Computed values

| Formula | Space group | Case | Functional | Spacing of the Ge-Ge neighbours stretched most by the load at 0% strain in tension [Å] | Spacing of the Ge-Ge neighbours stretched most by the load at 1% strain in tension [Å] | Spacing of the Ge-Ge neighbours stretched most by the load at 2.5% strain in tension [Å] | Spacing of the Ge-Ge neighbours stretched most by the load at 5% strain in tension [Å] | Spacing of the Ge-Ge neighbours stretched most by the load at 7.5% strain in tension [Å] | Spacing of the Ge-Ge neighbours stretched most by the load at 10% strain in tension [Å] |
|---|---|---|---|---|---|---|---|---|---|
| Ge | Fd-3m, No. 227 | stretched along [100] with all other stress components relaxed to a constant 8 GPa hydrostatic pressure, stress and strain in excess of their hydrostatic values | r2SCAN | 2.387 | 2.390 | 2.394 | 2.404 | 2.415 | 2.428 |